First-principles data

1. Pt₃V₂S₃Se₇ (Cm): r²SCAN+D3(BJ)-ATM net magnetization 0.13 μ_B/atom
2. ordered K₀.₅Na₀.₅MgP (P4mm), neutral sodium antisite on the magnesium site (NaMg), supercell size: 24 atoms, reference: pure elements: PBEsol E_f 1.83 eV
3. ZnBa₂H₆ (Fmmm): MACE-MPA-0 (machine-learned potential) average volume per atom 14.2 Å³ per atom
4. In2Ga3P4As (Cm), (010) surface, 8.0 Å film: PBEsol valence band maximum below the vacuum level 5.20 eV
5. SnSi3O8 (P-4m2): PBEsol theoretical energy band gap 3.55 eV
6. LiZrRhSn (F-43m), (110) surface, 9.0 Å film: r²SCAN+rVV10 (remark: doubtful: it includes the strain energy of another functional's geometry) surface formation energy 1.84 J/m²
7. Ir3Zn (P-6m2), (11-20) surface, 4.1 Å film: MVS work function Φ 4.16 eV
8. Zn₅Cu₂Rh (C2/m), neutral rhodium-site vacancy (VRh), 32-atom host supercell: r²SCAN density of states N(E) averaged over approximately E_F ± 0.4 eV 0.269 states/eV per atom
9. PtTe (R3̄m): r²SCAN+rVV10 density of states N(E) averaged over approximately E_F ± 0.4 eV 0.442 states/eV per atom
10. YScO₃ (yttrium scandate) (Pnma): optB88-vdW theoretical largest energy gap near the Fermi level 4.540 eV, theoretical E_gap (HOMO-LUMO) 4.540 eV [experiment: YScO3 (amorphous): band gap 6.0 eV (film)]
11. Zn7S6Se (R3m), neutral S vacancy (site 6 of 6), 42-atom cell, from the pure elements: PET-OMat-S (machine-learned potential) E_f 3.59 eV
12. Ga₂B₅N₆As (Cm), neutral nitrogen-site vacancy (VN) (site 4 of 6), supercell size: 42 atoms, reference: pure elements: optB88-vdW (remark: doubtful: it includes the strain energy of another functional's geometry) E_f 2.20 eV
13. BaAgVTe3 (P21/m): HSE06 maximum spin magnetic moment on a single atom 2.206 Bohr magnetons
14. PtCuAl6 (Pmmm), neutral Al vacancy (site 2 of 3), 32-atom cell: PBEsol density of states N(E) averaged over approximately E_F ± 0.4 eV 0.382 states/eV per atom
15. hcp nickel (P6₃/mmc), substitutional rhenium (ReNi), 1 out of 36: r²SCAN (remark: doubtful) total spin moment per cell 22.57 Bohr magnetons
16. InGaNAs (Cm), (010) surface, 3.7 Å film: r²SCAN+rVV10 (remark: doubtful: it includes the strain energy of another functional's geometry) surface formation energy 0.39 J/m²
17. AgTeCl₆ (Fm3̄m): PET-MAD-S 1.6 (machine-learned potential) ν (Hill average) 0.382, aggregate compressional wave velocity V_P 3.974 km s⁻¹, isotropic aggregate V_S 1.737 km s⁻¹, θ_D from the mean sound velocity 182.1 K
18. Al₂W₅Ti (P4̄m2): HSE06 average volume per atom 15.3 Å³ per atom
19. W₃O₈ (P2/c): PBEsol density of states N(E) averaged over approximately E_F ± 0.4 eV 0.427 states/eV per atom
20. ordered MgSn₀.₅Si₀.₅N₂ (I4̄2m): PBEsol theoretical largest energy gap near the Fermi level 1.296 eV, theoretical E_gap (HOMO-LUMO) 1.296 eV
21. CuPt₄La₂Si₃ (C222), neutral silicon-site vacancy (VSi) (5-fold site), 40-atom host supercell: vdW-DF3-opt1 density of states N(E) averaged over approximately E_F ± 0.4 eV 0.529 states/eV per atom
22. GaAl3P3Sb (P3m1), Zn substituting for Ga, 1 in 4: r²SCAN+rVV10 (remark: doubtful: the moment doesn't fit the electron count, so bands are partly filled on this k-mesh) theoretical largest energy gap near the Fermi level 0.542 eV, theoretical E_gap (HOMO-LUMO) 0.000 eV
23. FeRu₃Sc₄ (I4/mmm): HSE06 (remark: doubtful: it includes the strain energy of another functional's geometry) formation energy per atom -0.58 eV/atom
24. Ni₂RhNb(001) surface (Pmmn), 4.6 Å slab: LDA work function Φ 4.75 eV